Simulation summary

## TaCo2Ga on ZnO(000-1)
DFT-r2SCAN results
specific interface energy γ_i: 0.67 J m-2

## V on AlN (000-1)
DFT-r2SCAN results
specific interface energy γ_i: 2.04 J m-2

## PdGe on AlN(0001)
DFT-r2SCAN results
specific interface energy γ_i: 2.00 J m-2

## HfOs on H-terminated diamond(110)
DFT-r2SCAN results
specific interface energy γ_i: 1.77 J m-2

## YC2 on ZnS (110)
DFT-r2SCAN results
specific interface energy γ_i: -1.75 J m-2

## WB2 on GaP(001)
DFT-r2SCAN results
specific interface energy γ_i: 1.79 J m-2

## VRh on 6H-SiC (000-1)
DFT-r2SCAN results
specific interface energy γ_i: 0.74 J m-2

## VAu2 on AlN (10-10)
DFT-r2SCAN results
specific interface energy γ_i: 1.64 J m-2

## PdSn3 on AlP(001)
DFT-r2SCAN results
specific interface energy γ_i: 0.56 J m-2

## Ti2Cu3 on InAlAs2 (110)
DFT-r2SCAN results
specific interface energy γ_i: 0.30 J m-2

## PdCu3 on AlN (10-10)
DFT-r2SCAN results
specific interface energy γ_i: 2.22 J m-2

## ZrSi2 on CdS(0001)
DFT-r2SCAN results
specific interface energy γ_i: -0.92 J m-2